Simulation summary

DD-r2SCANH predicts that FrK2I2Br [Cm] has a computed energy band gap of 6.28 eV.
rVV10 predicts that PSiTa2 [P4mm] has a computed energy band gap of 0.00 eV.
r2SCAN+rVV10 predicts that ordered WSe1.25Te0.75 [P3m1] has a computed energy band gap of 0.57 eV.
HISS+SOC predicts that ordered In0.75Ga0.25As0.75Sb0.25 [Pm] (+1.5% [001] uniaxial strain, lateral dimensions fixed) (remark: doubtful: the gap is so narrow that the bands may be crossed or inverted) has a computed energy band gap of 0.13 eV.